Computed values

A thin (111)-oriented layer of Ni (about 14 Å thick, with Fe for the outermost Ni) was studied in PBEsol, where its near-Fermi-level density of states (DOS, window half-width ≈ 0.2 eV) equals 1.396 states/eV per atom, its spin polarization around the Fermi energy equals -64.74 % and its largest local magnetic moment (spin contribution) equals 2.304 Bohr magnetons.